| Compound | Symmetry | Case | Theory | Remark | Result |
|---|---|---|---|---|---|
| monoclinic HfO2 | P21/c | F on O's site next to a vacancy of O, charge 0, spin 1/2, on the O site with 4 Hf at a mean 2.20 Å and the O site with 3 Hf at a mean 2.08 Å, about C1 symmetry | PBEsol on HSE06 geometries | - | net spin on all the F atoms 0.04 electrons; net spin on all the Hf atoms 0.68 electrons; net spin on all the O atoms 0.27 electrons |
| HZO | Pc, No. 7 | complex formed by a fluorine dopant on an oxygen site and the hydrogen interstitial, spin-1/2 center of approximate C1 symmetry in the +1 charge state, on the O site bonded to 1 Hf and 2 Zr (mean bond length 2.11 Å), polar o-phase, Hf and Zr ordered on alternate (001) planes | PBEsol on HSE06 geometries | this charge is never the stable one | net spin on all the F atoms 0.01 electrons; net spin on all the H atoms 0.00 electrons; net spin on all the Hf atoms 0.17 electrons; net spin on all the O atoms 0.30 electrons; net spin on all the Zr atoms 0.52 electrons |